Simulation summary

Task: estimate the DFT (r2SCAN) result for a neutral oxygen vacancy defect in Y247 (Y-247).
Answer: net moment change per monovacancy (ΔM_vac) 0.79 Bohr magnetons